First-principles data

Within optB88-vdW, a neutral missing Pd atom (4-fold site) in Pd2RbF5 in Imma, orthorhombic (32-site supercell, all Δμ = 0 relative to the elemental phases) (remark: doubtful: it includes the strain energy of another functional's geometry) is found to have a formation enthalpy of 0.45 eV.
Within DFT (PBEsol), Fe5Si3 in P63/mcm is found to have a length of lattice vector a of 6.612 Å and a cell length c of 4.620 Å. Experimentally, Fe5Si3 (P63/mcm) has a = 6.759, c = 4.72 Å (D8_8).
Pd2Cd3In3 in Amm2 was studied in N12 (remark: doubtful: it relaxed to a cell whose proportions differ from the given one's by over 8%), where its E_f equals -0.29 eV per atom.
Within vdW-DF3-opt2, a 2D sheet of kermesite (Sb2OS2) (2-layer stack) is found to have a computed lowest direct band-gap energy E_dir of 1.560 eV.
Mg2LaPt2 in I4/mmm was studied in DFT (PBEsol), where its E_f equals -0.84 eV per atom.
A (11-20)-oriented surface of AgBa2LiP2 in P-6m2, hexagonal (thickness t = 11.1 Å) was studied in DFT (PBEsol), where its ionization potential (IP) equals 3.25 eV.
The (100) surface of La4HfAs5 in I4 (4.7 Å film) was studied in DFT (PBEsol), where its E_vac − EF equals 3.23 eV.
A (010)-oriented surface of IrSr2Ge in Amm2, orthorhombic (thickness t = 11.8 Å) was studied in DFT (PBEsol), where its surface energy per unit area equals 0.83 J m⁻².
Within HSE06 hybrid DFT, Te replacing Se (site 3 of 4) in GeSb4Se7 in P-3m1, trigonal (1 out of 28) (remark: doubtful: it includes the strain energy of another functional's geometry) is found to have a substitutional energy of 0.09 eV.
A neutral O vacancy (next to 1 Ta and 1 Ti) in Sr4TaTi3O12 in Im-3m (40-atom cell) was studied in r2SCAN meta-GGA, where its near-Fermi-level density of states (DOS, window half-width ≈ 0.4 eV) equals 0.220 states/eV per atom.
Sc2SbAsS6 in Pm was studied in r2SCAN+D3(BJ), where its E_f equals -1.26 eV per atom.
Within PBEsol+D3(BJ), a 2D sheet of gamma-InSe (2-layer stack) is found to have an ionization potential (IP) of 5.66 eV.
A neutral missing As atom (site 1 of 4) in Ga4BAs4Sb in R3m, rhombohedral (40-atom simulation cell) was studied in r2SCAN meta-GGA, where its mean radial displacement of the defect's first coordination shell (positive outward) equals 0.665 Å and its maximum host-atom displacement Δr_max equals 1.157 Å.
The (001) surface of Nb6Mo5Ru in Immm (6.8 Å film) was studied in DFT (PBEsol), where its surface energy per unit area equals 3.09 J m⁻².
Within vdW-DF3-opt2, Zn replacing Ag in AgBaTeF in P4/nmm, tetragonal (1 out of 8) (remark: doubtful: it includes the strain energy of another functional's geometry) is found to have a substitutional energy of 1.00 eV.
Within r2SCAN meta-GGA, Cu replacing Si in Zn2SiO4-V (1 out of 4) is found to have a net spin magnetic moment per cell of 3 Bohr magnetons and a largest local magnetic moment (spin contribution) of 0.936 Bohr magnetons.